Q: What does r2SCAN give for ZnTe (zinc telluride) (space group F-43m) (in tension along [110], other stresses relaxed)?
A: The Zn-Te bond length (most elongated bond of this type) under a tensile strain of 27.5% is 2.969 angstrom, the Zn-Te bond length (most elongated bond of this type) under a tensile strain of 30% is 3.003 angstrom and the Zn-Te bond length (most elongated bond of this type) under a tensile strain of 32.5% is 3.040 angstrom.